Computed values

DFT-PBEsol gives tetragonal AlB2P2As in I-4m2, tetragonal a transverse speed of sound in a polycrystal of 5.066 km/s and an elastic Debye temperature of 676.8 K.
PET-OMAD-S (machine-learned potential) gives monoclinic Au4Ag2Li2Cd in C2/m, monoclinic a transverse speed of sound in a polycrystal of 1.557 km/s and an elastic Debye temperature of 205.5 K.